DFT results

InGaB2As4 in No. 8 by r²SCAN-L → formation energy 0.0 eV per atom
Cu4In3Sn3 intermetallic in No. 156 by OFR2 (remark: doubtful: it includes the strain energy of another functional's geometry) → formation energy 0.0 eV per atom
In2AlPAs2 in No. 164 by revTPSS (remark: doubtful: it includes the strain energy of another functional's geometry) → formation energy -0.1 eV per atom
CdSiAs2 (cadmium silicon arsenide) in No. 38 by SG4 (remark: doubtful: it includes the strain energy of another functional's geometry) → formation energy 0.1 eV per atom [experiment: CdSiAs2 (I-42d): formation enthalpy = -0.193 eV/atom]
Y6In2CN in No. 123 by LAK (remark: doubtful: it includes the strain energy of another functional's geometry) → formation energy -0.9 eV per atom
TaCo7 in Fm-3m by PET-OMat-S (machine-learned potential) → formation energy 0.0 eV per atom
CoCu3Sn4 in P4/mmm by MACE-MPA-0 (machine-learned potential) (remark: doubtful: it relaxed to a cell whose proportions differ from the given one's by over 8%) → formation energy 0.2 eV per atom
MgHgPbSnTe4 in No. 10 by MACE-MPA-0 (machine-learned potential) → formation energy -0.4 eV per atom